Q: What does scalar-relativistic MP2 give for a pair of neutral Br and Os atoms in vacuum (lowest-lying state found, measured from the free-atom dissociation limit) (remark: not checked against measurements)?
A: The interaction energy (0.5 Å apart) is 3137.0 eV, the interaction energy (0.6 Å apart) is 1638.6 eV, the interaction energy (0.7 Å apart) is 921.4 eV, the interaction energy (0.8 Å apart) is 551.2 eV, the interaction energy (0.9 Å apart) is 340.7 eV and the interaction energy (1 Å apart) is 213.2 eV.

Q: What does scalar-relativistic MP2 give for a pair of neutral Sn and Au atoms in vacuum (lowest-lying state found, measured from the free-atom dissociation limit) (remark: not checked against measurements)?
A: The interaction energy (0.9 Å apart) is 513.1 eV, the interaction energy (1 Å apart) is 326.4 eV, the interaction energy (1.1 Å apart) is 210.7 eV, the interaction energy (1.2 Å apart) is 137.0 eV, the interaction energy (1.3 Å apart) is 87.81 eV and the interaction energy (1.4 Å apart) is 55.96 eV.

Task: estimate the scalar-relativistic PBE0 result for a pair of neutral Ni and Ga atoms in vacuum (lowest-lying state found, measured from the free-atom dissociation limit) (remark: not checked against measurements).
Answer: interaction energy (0.6 Å apart) 733.2 eV, interaction energy (0.7 Å apart) 432.6 eV, interaction energy (0.8 Å apart) 258.2 eV, interaction energy (0.9 Å apart) 155.2 eV, interaction energy (1 Å apart) 94.68 eV and interaction energy (1.1 Å apart) 57.46 eV

Q: What does scalar-relativistic r2SCAN give for a pair of neutral He and Hf atoms in vacuum (lowest-lying state found, measured from the free-atom dissociation limit) (remark: not checked against measurements)?
A: The interaction energy (0.1 Å apart) is 8958.7 eV, the interaction energy (0.125 Å apart) is 6136.8 eV, the interaction energy (0.15 Å apart) is 4401.4 eV, the interaction energy (0.2 Å apart) is 2448.6 eV, the interaction energy (0.25 Å apart) is 1479.8 eV and the interaction energy (0.3 Å apart) is 960.2 eV.

Q: What does scalar-relativistic CCSD(T) give for an isolated pair of neutral Ti and Hf atoms (lowest electronic state found, relative to the separate atoms) (remark: not checked against measurements; lacks spin-orbit coupling, which matters here)?
A: The interaction energy (1.1 Å apart) is 80.85 eV, the interaction energy (1.2 Å apart) is 50.60 eV, the interaction energy (1.3 Å apart) is 30.85 eV, the interaction energy (1.4 Å apart) is 18.25 eV, the interaction energy (1.5 Å apart) is 10.33 eV and the interaction energy (1.6 Å apart) is 5.537 eV.

Task: estimate the scalar-relativistic PBE0 result for a pair of neutral V and Hg atoms in vacuum (lowest-lying state found, measured from the free-atom dissociation limit) (remark: not checked against measurements).
Answer: interaction energy (2.2 Å apart) 1.089 eV, interaction energy (2.4 Å apart) 0.198 eV and interaction energy (2.6 Å apart) -0.169 eV

Q: What does scalar-relativistic Hartree-Fock give for a pair of neutral Li and Na atoms in vacuum (lowest-lying state found, measured from the free-atom dissociation limit) (remark: not checked against measurements)?
A: The interaction energy (2 Å apart) is 1.038 eV, the interaction energy (2.2 Å apart) is 0.567 eV and the interaction energy (2.4 Å apart) is 0.252 eV.

Q: What does scalar-relativistic Hartree-Fock give for a pair of neutral S and Re atoms in vacuum (lowest-lying state found, measured from the free-atom dissociation limit) (remark: not checked against measurements)?
A: The interaction energy (0.6 Å apart) is 913.3 eV, the interaction energy (0.7 Å apart) is 541.7 eV, the interaction energy (0.8 Å apart) is 333.3 eV and the interaction energy (0.9 Å apart) is 207.5 eV.

Q: What does scalar-relativistic Hartree-Fock give for a pair of neutral Mg and Cs atoms in vacuum (lowest-lying state found, measured from the free-atom dissociation limit) (remark: not checked against measurements)?
A: The interaction energy (0.5 Å apart) is 1253.4 eV, the interaction energy (0.6 Å apart) is 751.5 eV, the interaction energy (0.7 Å apart) is 465.7 eV, the interaction energy (0.8 Å apart) is 291.4 eV, the interaction energy (0.9 Å apart) is 188.8 eV and the interaction energy (1 Å apart) is 128.3 eV.

Q: What does scalar-relativistic ωB97M-V give for an isolated pair of neutral He and V atoms (lowest electronic state found, relative to the separate atoms) (remark: not checked against measurements)?
A: The interaction energy (0.6 Å apart) is 75.34 eV, the interaction energy (0.7 Å apart) is 47.46 eV, the interaction energy (0.8 Å apart) is 30.57 eV, the interaction energy (0.9 Å apart) is 19.67 eV, the interaction energy (1 Å apart) is 12.52 eV and the interaction energy (1.1 Å apart) is 7.878 eV.

Q: What does scalar-relativistic ωB97M-V give for a pair of neutral Ti and Mn atoms in vacuum (lowest-lying state found, measured from the free-atom dissociation limit) (remark: not checked against measurements)?
A: The interaction energy (0.2 Å apart) is 10295.3 eV, the interaction energy (0.25 Å apart) is 6358.3 eV, the interaction energy (0.3 Å apart) is 4075.4 eV, the interaction energy (0.35 Å apart) is 2727.1 eV, the interaction energy (0.4 Å apart) is 1907.0 eV and the interaction energy (0.45 Å apart) is 1387.3 eV.

Q: What does scalar-relativistic LDA give for a pair of neutral Mg and Re atoms in vacuum (lowest-lying state found, measured from the free-atom dissociation limit) (remark: not checked against measurements; lacks spin-orbit coupling, which matters here)?
A: The interaction energy (2.6 Å apart) is -0.489 eV.

Q: What does scalar-relativistic Hartree-Fock give for a pair of neutral Be and Ga atoms in vacuum (lowest-lying state found, measured from the free-atom dissociation limit) (remark: not checked against measurements)?
A: The interaction energy (0.35 Å apart) is 709.4 eV, the interaction energy (0.4 Å apart) is 516.3 eV, the interaction energy (0.45 Å apart) is 385.1 eV, the interaction energy (0.5 Å apart) is 289.5 eV, the interaction energy (0.6 Å apart) is 164.8 eV and the interaction energy (0.7 Å apart) is 96.88 eV.

Q: What does scalar-relativistic PBE0 give for an isolated pair of neutral H and F atoms (lowest electronic state found, relative to the separate atoms) (remark: not checked against measurements)?
A: The interaction energy (0.25 Å apart) is 150.3 eV, the interaction energy (0.3 Å apart) is 95.16 eV, the interaction energy (0.35 Å apart) is 60.37 eV, the interaction energy (0.4 Å apart) is 37.82 eV, the interaction energy (0.45 Å apart) is 22.91 eV and the interaction energy (0.5 Å apart) is 12.93 eV.

Task: estimate the scalar-relativistic PBE0 result for a pair of neutral Li and Mg atoms in vacuum (lowest-lying state found, measured from the free-atom dissociation limit) (remark: not checked against measurements).
Answer: interaction energy (2 Å apart) 1.246 eV, interaction energy (2.2 Å apart) 0.543 eV, interaction energy (2.4 Å apart) 0.118 eV and interaction energy (2.6 Å apart) -0.118 eV

Task: estimate the scalar-relativistic LDA result for an isolated pair of neutral Li and S atoms (lowest electronic state found, relative to the separate atoms) (remark: not checked against measurements).
Answer: interaction energy (0.05 Å apart) 9861.8 eV, interaction energy (0.07 Å apart) 6305.8 eV, interaction energy (0.1 Å apart) 3761.8 eV, interaction energy (0.125 Å apart) 2649.3 eV, interaction energy (0.15 Å apart) 1960.1 eV and interaction energy (0.2 Å apart) 1195.0 eV

Task: estimate the scalar-relativistic r2SCAN result for an isolated pair of neutral Co and Sn atoms (lowest electronic state found, relative to the separate atoms) (remark: not checked against measurements).
Answer: interaction energy (0.7 Å apart) 627.6 eV, interaction energy (0.8 Å apart) 383.3 eV and interaction energy (0.9 Å apart) 243.1 eV

Task: estimate the scalar-relativistic ωB97M-V result for a pair of neutral Sc and Pt atoms in vacuum (lowest-lying state found, measured from the free-atom dissociation limit) (remark: not checked against measurements).
Answer: interaction energy (0.7 Å apart) 686.3 eV, interaction energy (0.8 Å apart) 396.8 eV and interaction energy (0.9 Å apart) 235.5 eV

Q: What does scalar-relativistic MP2 give for an isolated pair of neutral Ge and W atoms (lowest electronic state found, relative to the separate atoms) (remark: not checked against measurements)?
A: The interaction energy (0.9 Å apart) is 282.9 eV.

Q: What does scalar-relativistic MP2 give for a pair of neutral Tc and Ag atoms in vacuum (lowest-lying state found, measured from the free-atom dissociation limit) (remark: not checked against measurements)?
A: The interaction energy (2 Å apart) is 1.578 eV and the interaction energy (2.2 Å apart) is -0.333 eV.

Q: What does scalar-relativistic CCSD(T) give for an isolated pair of neutral Ne and I atoms (lowest electronic state found, relative to the separate atoms) (remark: not checked against measurements)?
A: The interaction energy (0.5 Å apart) is 1033.0 eV, the interaction energy (0.6 Å apart) is 597.1 eV, the interaction energy (0.7 Å apart) is 370.2 eV, the interaction energy (0.8 Å apart) is 235.1 eV, the interaction energy (0.9 Å apart) is 146.7 eV and the interaction energy (1 Å apart) is 91.50 eV.

Q: What does scalar-relativistic MP2 give for a pair of neutral Ar and Ag atoms in vacuum (lowest-lying state found, measured from the free-atom dissociation limit) (remark: not checked against measurements)?
A: The interaction energy (2.2 Å apart) is 1.056 eV, the interaction energy (2.4 Å apart) is 0.537 eV, the interaction energy (2.6 Å apart) is 0.277 eV, the interaction energy (2.8 Å apart) is 0.139 eV and the interaction energy (3 Å apart) is 0.062 eV.

Q: What does scalar-relativistic CCSD(T) give for an isolated pair of neutral La and Bi atoms (lowest electronic state found, relative to the separate atoms) (remark: not checked against measurements)?
A: The interaction energy (1 Å apart) is 401.0 eV and the interaction energy (1.1 Å apart) is 264.6 eV.

Q: What does scalar-relativistic LDA give for an isolated pair of neutral Sc and I atoms (lowest electronic state found, relative to the separate atoms) (remark: not checked against measurements)?
A: The interaction energy (2 Å apart) is -0.713 eV, the interaction energy (2.2 Å apart) is -3.111 eV and the interaction energy (2.4 Å apart) is -3.982 eV.

Q: What does scalar-relativistic LDA give for a pair of neutral Na and Ga atoms in vacuum (lowest-lying state found, measured from the free-atom dissociation limit) (remark: not checked against measurements)?
A: The interaction energy (0.45 Å apart) is 921.0 eV, the interaction energy (0.5 Å apart) is 677.4 eV, the interaction energy (0.6 Å apart) is 391.7 eV, the interaction energy (0.7 Å apart) is 240.1 eV, the interaction energy (0.8 Å apart) is 144.3 eV and the interaction energy (0.9 Å apart) is 86.77 eV.

Task: estimate the scalar-relativistic Hartree-Fock result for a pair of neutral Mg and W atoms in vacuum (lowest-lying state found, measured from the free-atom dissociation limit) (remark: not checked against measurements).
Answer: interaction energy (0.25 Å apart) 8439.9 eV, interaction energy (0.3 Å apart) 5357.1 eV, interaction energy (0.35 Å apart) 3570.6 eV, interaction energy (0.4 Å apart) 2482.8 eV, interaction energy (0.45 Å apart) 1777.1 eV and interaction energy (0.5 Å apart) 1291.1 eV

Task: estimate the scalar-relativistic MP2 result for a pair of neutral He and Se atoms in vacuum (lowest-lying state found, measured from the free-atom dissociation limit) (remark: not checked against measurements).
Answer: interaction energy (0.07 Å apart) 8232.3 eV, interaction energy (0.1 Å apart) 4822.7 eV, interaction energy (0.125 Å apart) 3360.3 eV, interaction energy (0.15 Å apart) 2442.7 eV, interaction energy (0.2 Å apart) 1394.4 eV and interaction energy (0.25 Å apart) 860.8 eV

Q: What does scalar-relativistic r2SCAN give for a pair of neutral Sb and Xe atoms in vacuum (lowest-lying state found, measured from the free-atom dissociation limit) (remark: not checked against measurements)?
A: The interaction energy (0.8 Å apart) is 790.0 eV, the interaction energy (0.9 Å apart) is 506.2 eV, the interaction energy (1 Å apart) is 327.1 eV, the interaction energy (1.1 Å apart) is 216.4 eV, the interaction energy (1.2 Å apart) is 147.2 eV and the interaction energy (1.3 Å apart) is 102.5 eV.

Q: What does scalar-relativistic PBE0 give for a pair of neutral Be and Ti atoms in vacuum (lowest-lying state found, measured from the free-atom dissociation limit) (remark: not checked against measurements)?
A: The interaction energy (1.3 Å apart) is 5.700 eV, the interaction energy (1.4 Å apart) is 4.181 eV, the interaction energy (1.5 Å apart) is 3.103 eV, the interaction energy (1.6 Å apart) is 2.032 eV, the interaction energy (1.8 Å apart) is 0.588 eV and the interaction energy (2 Å apart) is -0.109 eV.

Task: estimate the scalar-relativistic MP2 result for an isolated pair of neutral P and Ti atoms (lowest electronic state found, relative to the separate atoms) (remark: not checked against measurements).
Answer: interaction energy (0.45 Å apart) 981.0 eV, interaction energy (0.5 Å apart) 733.6 eV, interaction energy (0.6 Å apart) 441.6 eV, interaction energy (0.7 Å apart) 284.4 eV, interaction energy (0.8 Å apart) 182.7 eV and interaction energy (0.9 Å apart) 113.2 eV

Task: estimate the scalar-relativistic PBE0 result for an isolated pair of neutral H and Ba atoms (lowest electronic state found, relative to the separate atoms) (remark: not checked against measurements).
Answer: interaction energy (1.2 Å apart) 6.280 eV, interaction energy (1.3 Å apart) 3.708 eV, interaction energy (1.4 Å apart) 1.884 eV, interaction energy (1.5 Å apart) 0.570 eV, interaction energy (1.6 Å apart) -0.379 eV and interaction energy (1.8 Å apart) -1.538 eV

Task: estimate the scalar-relativistic PBE0 result for an isolated pair of neutral Be and Ag atoms (lowest electronic state found, relative to the separate atoms) (remark: not checked against measurements).
Answer: interaction energy (0.125 Å apart) 8636.9 eV, interaction energy (0.15 Å apart) 6267.2 eV, interaction energy (0.2 Å apart) 3708.3 eV, interaction energy (0.25 Å apart) 2385.2 eV, interaction energy (0.3 Å apart) 1580.9 eV and interaction energy (0.35 Å apart) 1077.7 eV